Within r2SCAN ΔSCF, a Ga atom (neighbours O at 1.82, 1.82 and 1.84 Å; H at 1.61 Å; nearest metal Ga at 2.85 Å; 1.61 Å from the defect) at an O vacancy holding one H (charge +1; as H on metal; the missing O was bonded to 1 In and 2 Ga; nearest metals Ga at 1.8 Å, Ga at 2.2 Å, In at 2.3 Å, In at 3.2 Å and Ga at 3.2 Å) in amorphous indium gallium oxide with an atomic In:Ga ratio of 3:1 (remark: not checked against measurements; a learned potential made the glass; without the cell's charged background, about 0.2 eV higher per unit of positive charge) is found to have a ΔBE(Ga 2p) relative to the Ga mean in the defect-free film of 0.48 eV.
An O atom (bonded to 1 Ga and 3 Zn; 2.85 Å from the defect) at interstitial H (charge -1; as H on metal; nearest metals Ga at 1.6 Å, Zn at 2.6 Å, Zn at 2.9 Å, Zn at 3.0 Å and Zn at 3.0 Å) in non-crystalline In–Ga–Zn oxide with [In]:[Ga]:[Zn] = 1:1:4 was studied in HSE06 on r2SCAN geometries (remark: such values missed their lab check; a learned potential made the glass; usually not the lowest form at this charge), where its oxygen-17 quadrupolar coupling C_Q equals 3.61 MHz.